{"compound": "Ga diffusion along the Σ5 (210)[001] symmetric tilt grain boundary in fcc Cu", "method": "RPBE", "remark": "the same calculation in r2SCAN missed its lab check", "E(substitutional Ga) − E(most stable Ga state there) [eV]": 0.00, "excess energy of the Ga_Cu–V_Cu defect complex over the most favorable Ga state there [eV]": 0.23, "ΔE_int for Ga (interstitial or interstitialcy, relative to the most stable Ga state there) [eV]": 0.24}